1. Ti2ZnN (titanium zinc nitride) in Cmcm: r2SCAN interband imaginary permittivity ε″ at 0.5 eV 49, interband imaginary permittivity ε″ at 0.75 eV 41, interband imaginary permittivity ε″ at 1 eV 32, interband imaginary permittivity ε″ at 1.25 eV 27, interband imaginary permittivity ε″ at 1.5 eV 26, interband imaginary permittivity ε″ at 2 eV 20
2. La3ZnN (lanthanum zinc nitride) in Pnma: r²SCAN+rVV10 interband imaginary permittivity ε″ at 3 eV 6.9, interband imaginary permittivity ε″ at 5 eV 5.5
3. Gd2RuAl3 intermetallic in P6_3/mmc: r2SCAN interband imaginary permittivity ε″ at 0.5 eV 37, interband imaginary permittivity ε″ at 0.75 eV 32, interband imaginary permittivity ε″ at 1 eV 32, interband imaginary permittivity ε″ at 1.25 eV 33, interband imaginary permittivity ε″ at 1.5 eV 29, interband imaginary permittivity ε″ at 2 eV 24
4. Sc4CSeS2 in P2/m: r2SCAN interband imaginary permittivity ε″ at 3 eV 5.9, interband imaginary permittivity ε″ at 5 eV 9.5
5. Mg2Ni3Ga intermetallic in R-3m: r2SCAN interband imaginary permittivity ε″ at 3 eV 8.8, interband imaginary permittivity ε″ at 5 eV 6.0
6. Y2InGa in P4/mmm: r2SCAN interband imaginary permittivity ε″ at 0.5 eV 39, interband imaginary permittivity ε″ at 0.75 eV 38, interband imaginary permittivity ε″ at 1 eV 36, interband imaginary permittivity ε″ at 1.25 eV 28, interband imaginary permittivity ε″ at 1.5 eV 21, interband imaginary permittivity ε″ at 2 eV 21
7. Pd8SbTe2 in C2/m: r2SCAN interband imaginary permittivity ε″ at 3 eV 11, interband imaginary permittivity ε″ at 5 eV 6.2
8. Ag2PoSe3 in C2/c: r²SCAN+rVV10 interband imaginary permittivity ε″ at 3 eV 13, interband imaginary permittivity ε″ at 5 eV 5.3
9. EuPb2Bi intermetallic in P4/mmm: r²SCAN+rVV10 interband imaginary permittivity ε″ at 3 eV 9.0, interband imaginary permittivity ε″ at 5 eV 5.5
10. ordered PdIn0.25Ga0.75 in R3: r2SCAN interband imaginary permittivity ε″ at 3 eV 14, interband imaginary permittivity ε″ at 5 eV 6.5
11. RhIr5 intermetallic in Cmmm: r2SCAN interband imaginary permittivity ε″ at 3 eV 17, interband imaginary permittivity ε″ at 5 eV 5.1
12. Ca2Ag7Al3 in P2/m: r2SCAN interband imaginary permittivity ε″ at 0.5 eV 77, interband imaginary permittivity ε″ at 0.75 eV 52, interband imaginary permittivity ε″ at 1 eV 29, interband imaginary permittivity ε″ at 1.25 eV 18, interband imaginary permittivity ε″ at 1.5 eV 12, interband imaginary permittivity ε″ at 2 eV 8.1
13. β-lead dioxide: r2SCAN interband imaginary permittivity ε″ at 0.5 eV 0.84, interband imaginary permittivity ε″ at 0.75 eV 2.6, interband imaginary permittivity ε″ at 1 eV 2.7, interband imaginary permittivity ε″ at 1.25 eV 2.7, interband imaginary permittivity ε″ at 1.5 eV 2.9, interband imaginary permittivity ε″ at 2 eV 2.7
14. Ti2Ni-type Hf2Co: r2SCAN interband imaginary permittivity ε″ at 3 eV 18, interband imaginary permittivity ε″ at 5 eV 9.2
15. ZrRhAu2 intermetallic in P4/nmm: r2SCAN interband imaginary permittivity ε″ at 3 eV 16, interband imaginary permittivity ε″ at 5 eV 10
16. Sr3Ge4 in Immm: r2SCAN interband imaginary permittivity ε″ at 0.5 eV 21, interband imaginary permittivity ε″ at 0.75 eV 25, interband imaginary permittivity ε″ at 1 eV 17, interband imaginary permittivity ε″ at 1.25 eV 9.2, interband imaginary permittivity ε″ at 1.5 eV 6.2, interband imaginary permittivity ε″ at 2 eV 7.4
17. Ca3Ag8Zn intermetallic in R3m: r2SCAN interband imaginary permittivity ε″ at 0.5 eV 128, interband imaginary permittivity ε″ at 0.75 eV 48, interband imaginary permittivity ε″ at 1 eV 26, interband imaginary permittivity ε″ at 1.25 eV 16, interband imaginary permittivity ε″ at 1.5 eV 10, interband imaginary permittivity ε″ at 2 eV 6.3
18. Ni6RhPd in P4/mmm: r2SCAN interband imaginary permittivity ε″ at 3 eV 11, interband imaginary permittivity ε″ at 5 eV 4.8
19. HfIrCuIn intermetallic in F-43m: r2SCAN interband imaginary permittivity ε″ at 0.5 eV 40, interband imaginary permittivity ε″ at 0.75 eV 10, interband imaginary permittivity ε″ at 1 eV 4.8, interband imaginary permittivity ε″ at 1.25 eV 10, interband imaginary permittivity ε″ at 1.5 eV 19, interband imaginary permittivity ε″ at 2 eV 12
20. Sc2HfNi4Ge2Si2 in Immm: r2SCAN interband imaginary permittivity ε″ at 0.5 eV 34, interband imaginary permittivity ε″ at 0.75 eV 22, interband imaginary permittivity ε″ at 1 eV 28, interband imaginary permittivity ε″ at 1.25 eV 27, interband imaginary permittivity ε″ at 1.5 eV 24, interband imaginary permittivity ε″ at 2 eV 18
21. Y2AuGe2 (yttrium gold germanide) in P4/mbm: r2SCAN interband imaginary permittivity ε″ at 3 eV 15, interband imaginary permittivity ε″ at 5 eV 9.1
22. DyIr2Si2 (dysprosium iridium silicide) in P4/nmm: r2SCAN interband imaginary permittivity ε″ at 3 eV 10, interband imaginary permittivity ε″ at 5 eV 8.8
23. ZrNb3C4 (zirconium niobium carbide) in R-3m: r2SCAN interband imaginary permittivity ε″ at 3 eV 8.9, interband imaginary permittivity ε″ at 5 eV 12
24. Ni3Ge4 (nickel germanide) in C2/m: r2SCAN interband imaginary permittivity ε″ at 3 eV 15, interband imaginary permittivity ε″ at 5 eV 12
25. RuRhCuSi (ruthenium rhodium copper silicide) in F-43m: r2SCAN interband imaginary permittivity ε″ at 0.5 eV 74, interband imaginary permittivity ε″ at 0.75 eV 31, interband imaginary permittivity ε″ at 1 eV 32, interband imaginary permittivity ε″ at 1.25 eV 25, interband imaginary permittivity ε″ at 1.5 eV 14, interband imaginary permittivity ε″ at 2 eV 14
26. La6PtAu5 intermetallic in Immm: r2SCAN interband imaginary permittivity ε″ at 0.5 eV 47, interband imaginary permittivity ε″ at 0.75 eV 27, interband imaginary permittivity ε″ at 1 eV 21, interband imaginary permittivity ε″ at 1.25 eV 17, interband imaginary permittivity ε″ at 1.5 eV 14, interband imaginary permittivity ε″ at 2 eV 18
27. inverse perovskite Ti3AlN: r2SCAN interband imaginary permittivity ε″ at 3 eV 15, interband imaginary permittivity ε″ at 5 eV 6.3
28. Sr2Au3Zn in Fmmm: r2SCAN interband imaginary permittivity ε″ at 3 eV 5.5, interband imaginary permittivity ε″ at 5 eV 4.3
29. Nb10Ge7 in P-31m: r2SCAN interband imaginary permittivity ε″ at 0.5 eV 74, interband imaginary permittivity ε″ at 0.75 eV 57, interband imaginary permittivity ε″ at 1 eV 42, interband imaginary permittivity ε″ at 1.25 eV 39, interband imaginary permittivity ε″ at 1.5 eV 28, interband imaginary permittivity ε″ at 2 eV 21
30. ordered Mg0.25Zn0.75Ag in P4/mmm: r2SCAN interband imaginary permittivity ε″ at 3 eV 10, interband imaginary permittivity ε″ at 5 eV 2.9
31. Sc5MgP6 (scandium magnesium phosphide) in C2/m: r2SCAN interband imaginary permittivity ε″ at 0.5 eV 9.4, interband imaginary permittivity ε″ at 0.75 eV 22, interband imaginary permittivity ε″ at 1 eV 5.2, interband imaginary permittivity ε″ at 1.25 eV 12, interband imaginary permittivity ε″ at 1.5 eV 14, interband imaginary permittivity ε″ at 2 eV 11
32. Ti10AuSb5 (titanium gold antimonide) in I422: r2SCAN interband imaginary permittivity ε″ at 3 eV 14, interband imaginary permittivity ε″ at 5 eV 10